Computed values

We ran PBEsol on YScV$_{2}$O$_{8}$ (space group I-4) (+1.5% (001) biaxial strain) (remark: without LO-TO splitting) and found that its highest phonon wavenumber at q = 0 (without LO–TO splitting) is 814 cm-1.
We ran PBEsol on auric oxide (space group Fdd2) (remark: without LO-TO splitting) and found that its highest phonon wavenumber at q = 0 (without LO–TO splitting) is 613 cm-1.
We ran PET-MAD-S 1.6 (machine-learned potential) on InAl$_{3}$P$_{2}$Sb$_{2}$ (space group Cmm2) (remark: without LO-TO splitting) and found that its highest phonon wavenumber at q = 0 (without LO–TO splitting) is 371 cm-1.
When Rb$_{2}$SnMg$_{2}$Te$_{4}$ (space group C2/m) is calculated with PET-OMat-S (machine-learned potential) (remark: without LO-TO splitting), the highest phonon wavenumber at q = 0 (without LO–TO splitting) is 283 cm-1.